Computed values

When a Zn atom (bonded to 4 O; 2.07 Å from the defect) at an O vacancy (charge +2; the missing O was bonded to 4 Zn; nearest metals Zn at 2.0 Å, Zn at 2.1 Å, Zn at 2.1 Å, Zn at 2.3 Å and Ga at 3.3 Å) in amorphous In-Ga-Zn oxide (In:Ga:Zn = 5:1:6) is calculated with HSE06 on r²SCAN geometries (remark: such values missed their lab check; a learned potential made the glass), the nuclear quadrupole coupling constant C_Q of ⁶⁷Zn is 30.1 MHz. When $\mathrm{Si_{Zn}}$-$\mathrm{Cu_{Zn}}$ in ZnO (charge +1, C1 symmetry, local vibrational mode: the highest of 6, mainly a stretch of O-Si) is calculated with DFT-r2SCAN (remark: its lab check passed, but had no case like this), the change in harmonic wavenumber when the defect's silicon-28 atom is replaced by silicon-30 is -12.4 cm⁻¹ and the harmonic wavenumber shift Δν for ¹⁸O-for-¹⁶O substitution at one oxygen atom 1.63 Å from the defect's silicon is -26.7 cm⁻¹. We ran r²SCAN+rVV10 on an MFM capacitor at 0 V (ferroelectric: tetragonal P4mm KNbO$_3$ (001), both electrodes: Au (001)) (16 cation layers, NbO$_2$ at the bottom and KO at the top, fcc Au coherently strained to the film, ideal abrupt interfaces, single-domain, P ↑ spontaneously reversed from P ↓, layers numbered upward from the bottom) (remark: not checked against measurements) and found that its average Bader charge of the cations in cation plane 7 is 2.84 e, its average Bader charge of the cations in cation plane 8 is 0.84 e, its average Bader charge of the cations in cation plane 9 is 2.84 e, its average Bader charge of the cations in cation plane 10 is 0.84 e, its average Bader charge of the cations in cation plane 11 is 2.84 e and its average Bader charge of the cations in cation plane 12 is 0.84 e. When the recoil ejection of H2O from the surface of rearranged form of amorphous SiO2 with OH, then modified (added HCl: 1.4 per nm²) (kick along the outward normal to the group H2O as a whole, which has no covalent bonds to the surface and whose O lies 2.30 Å below the highest atom, 1.45 nm² cell at 0 K) is calculated with DFT-r2SCAN (remark: a learned potential made the glass), the mean r(O-H) in the group before the kick is 0.97 Å, the O-H distance at its nearest contact with the surface (before the kick) is 1.60 Å, the total QTAIM charge of the group prior to recoil is 0.02 e and the Bader effective charge of the struck oxygen atom before momentum transfer is -1.35 e.